Calculated properties

Q: What does r²SCAN+rVV10 give for the reaction Al-O + NH3 → Al-NH2 + H-O of one molecule with one Al-O bond in LaAlO3 with an amorphous structure (at one 1.76 Å bond picked as typical, with the attacked Al bonded to 4 O, and the leaving O to 2 Al and 1 La at angles of 120° and 134° to the bond, with the molecule beside it, before it reacts) (remark: a learned potential made the glass; other bonds change too)?
A: The Bader charge on the attacked Al atom is 2.48 e, the Bader charge of the leaving oxygen is -1.60 e, the Bader charge of the nitrogen from the molecule is -1.47 e and the atoms-in-molecules (AIM) net charge of the transferred hydrogen is 0.43 e.

Q: What does r²SCAN+rVV10 give for the reaction Al-N + H2S → Al-SH + H-N of one molecule with one Al-N bond in amorphous AlN (at one 1.87 Å bond picked as typical, with the attacked Al bonded to 4 N, and the leaving N to 3 Al at angles of 110° and 114° to the bond, before the molecule comes) (remark: a learned potential made the glass)?
A: The Bader charge on the attacked Al atom is 2.41 e and the Bader charge of the leaving nitrogen is -2.34 e.